DFT results

compound, symmetry, case, theory, remark, result
alpha-Al2O3, -, "point defect Au(i), net spin 0 μB at charge +1 and 1 μB at charge 0, in a metastable form at charge +1", DD-r2SCAN, one charge is never the lowest (negative U); such values missed their lab check, Franck–Condon relaxation energy in charge state +1 after a vertical transition from charge state 0 1.46 eV; mean number of phonons emitted (Huang–Rhys factor) on relaxing in charge state +1 from the charge 0 geometry 48; effective vibrational energy ħΩ of the charge +1 state along the +1/0 configuration coordinate 24 meV; Franck–Condon relaxation energy in charge state 0 after a vertical transition from charge state +1 1.60 eV; mean number of phonons emitted (Huang–Rhys factor) on relaxing in charge state 0 from the charge +1 geometry 47; effective vibrational energy ħΩ of the charge 0 state along the +1/0 configuration coordinate 28 meV
wurtzite GaN, P6_3mc, gallium-site vanadium, DD-RSH-CAM, this method missed its lab check on levels, "zero-phonon line energy E_ZPL for capture of an electron by the defect with charge +1 1.94 eV; lattice reorganization energy λ (e⁻ capture, initial q = +1) 0.78 eV; mean phonon energy E_ph for capture of an electron by the +1 charge state 91 meV; lower bound on the Huang–Rhys factor S for electron capture in charge state +1 8.5; classical energy barrier to non-radiative electron capture by the defect in charge state +1 0.44 eV; luminescence peak if a centre of charge +1 captures an electron radiatively 1.17 eV"
melt-quenched amorphous InGaZnO4 (quench rate 3 K/ps), -, "O atom (bonded to 2 In and 2 Zn; 3.24 Å from the defect) at interstitial H (charge +1; as a hydroxyl; nearest metals Zn at 2.3 Å, Ga at 2.4 Å, In at 2.5 Å, In at 2.8 Å and Zn at 3.0 Å)", DFT-r2SCAN, "not checked against measurements; a learned potential made the glass; includes a lasting rearrangement of the glass; without the cell's charged background, about 0.2 eV higher per unit of positive charge; with the core hole its sign may differ", initial-state contribution to the O 1s binding energy shift from the average over O atoms in the defect-free film 0.38 eV; initial-state O 1s core-level binding energy shift relative to the same atom in the defect-free structure 0.05 eV
the gas-phase reaction Ru(allyl)2(CO)2 + H2 → Ru(allyl)H(CO)2 + propene, -, -, transition-state theory on r2SCAN-D4//PBE0-D3(BJ), not checked against measurements; oxidative addition wasn't searched, log10 of the rate per molecule in s⁻¹ at a co-reactant partial pressure of 100 Pa and 200 °C -7.7; log10 of the rate per molecule in s⁻¹ at a co-reactant partial pressure of 100 Pa and 300 °C -5.5; log10 of the rate per molecule in s⁻¹ at a co-reactant partial pressure of 100 Pa and 400 °C -4.0
asymmetric 41° (1 0 -1 -2)/(-1 6 -5 -16) grain boundary in hcp Ru, -, -, DFT-r2SCAN, not checked against measurements, grain boundary formation energy 2.19 J m⁻²
O2_i molecule in a-In-Ga-Zn-O at an In:Ga:Zn atomic ratio of 1:4:1, -, "at a site beside a void where it rests at charge 0 as a triplet O2 molecule, with O bonded to no metal, and O bonded to no metal, Fermi level at the conduction band minimum, against O2 gas", DD-PBE0, "a learned potential made the glass; not checked against measurements, and a related check on crystals missed; without dispersion; one site in one model", formation energy of the defect in the 0 charge state 0.88 eV; formation energy of the defect in the -1 charge state -0.57 eV; formation energy of the defect in the -2 charge state -1.69 eV
diamond cubic Si, Fd-3m, "V(Si)-Sb(Si) complex, charge 0, spin 1/2, about Cs symmetry", PBEsol on HSE06 geometries, the ground state is unsure, total net spin on antimony atoms 0.02 electrons; total net spin on silicon atoms 0.98 electrons
zinc blende ZnO, -, stress-free, DFT-r2SCAN, -, unit-cell edge length a 4.553 angstrom
an isolated pair of neutral Hf and Au atoms, -, "lowest electronic state found, classical scattering by the repulsive part of the potential, by centre-of-mass energy", scalar-relativistic PBE0, not checked against measurements, momentum transfer cross-section σ_mt at a collision energy of 100 eV 5.39 Å²; momentum transfer cross-section σ_mt at a collision energy of 300 eV 3.61 Å²; momentum transfer cross-section σ_mt at a collision energy of 1000 eV 2.18 Å²; momentum transfer cross-section σ_mt at a collision energy of 3000 eV 1.29 Å²
unimolecular gas-phase decomposition of the rearranged Ru(O)H2 monocation to RuH2 + O⁺, -, -, ωB97M-V//ωB97X-D3(BJ), not checked against measurements, ΔE of dissociation at 0 K 10.77 eV
the reaction CH3CH2CHC* → CH3CHCHC* + H* on Al-terminated γ-TiAl(110), -, -, harmonic transition-state theory on RPBE//rev-vdW-DF2, -, "log10(k_f/s⁻¹) at 200 °C 3.0; log10(k_f/s⁻¹) at 300 °C 4.7; log10(k_f/s⁻¹) at 400 °C 6.0; log10 k_b (s⁻¹ per site, unit coverages) at 300 °C 3.2"
hydrogen-passivated Si0.5Ge0.5(100)-(2×1) surface with a single H on every dimer atom, -, "reaction GeH4 → GeH3* + H* (opening one of the surface's Si-Ge bonds), 1.22 nm² cell", HSE06-D3(BJ)//r2SCAN+rVV10, not checked against measurements; one random arrangement of the alloy, "reaction energy with the products still adsorbed, referenced to the separated reactants -0.49 eV"